Calculated properties

rev-vdW-DF2//r2SCAN+rVV10 gives CH4 adsorbed on hydroxylated monoclinic HfO2(-111), with 2.3 terminal OH and 2.3 bridging OH per nm² (coverage 0.76 per nm², intact) (remark: not checked against measurements) an E_slab+ads − E_slab − E_ads,free of -0.21 eV.
r2SCAN+rVV10 gives SiH2I2 adsorbed on β-Si3N4(0001) with 6.0 OH and 6.0 NH per nm² (coverage 0.67 per nm², intact) (remark: not checked against measurements; the surface is metastable, as it has a lower form) an E_slab+ads − E_slab − E_ads,free of -0.51 eV.
r2SCAN+rVV10 predicts that SiH2Cl2 on a free-standing WS2 monolayer (coverage 0.72 per nm², intact) (remark: not checked against measurements) has an E_slab+ads − E_slab − E_ads,free of -0.32 eV.
RPBE//rev-vdW-DF2 predicts that AlH2[CH3C(NCH3)2] adsorbed on Al/Ni-terminated NiAl(110) (Me-amd: N,N'-dimethylacetamidinate) (remark: the same calculation in rev-vdW-DF2 missed its lab check) has a chemisorption or physisorption energy (negative if bound) of -1.33 eV and an E_form using solid Al and CH4, NH3 and H2 gases as references of 3.66 eV.